Within rev-vdW-DF2, the reaction HfCp2N* → HfCp2* + N* on Hf/N-terminated HfN(100) (remark: the barrier may be far too high, as the path may not begin at the reactant's lowest pose) is found to have a Hf-N bond length in the transition state (breaking bond) of 3.05 Å, a rigid-slab imaginary frequency at the first-order saddle point, given as a positive number of 37 cm^-1, a net adsorbate charge at the transition state from Bader analysis of -1.18 e and a ZPE correction to E_a,fwd of 0.08 eV.